When trigonal TiCr<sub>5</sub>Se<sub>6</sub> [P-31m] is calculated with DFT-r2SCAN (remark: doubtful: the cell and its end members may not have kept one structure), the energy relative to the composition-weighted average of TiSe and CrSe in their P63/mmc forms is 17.30 meV/atom.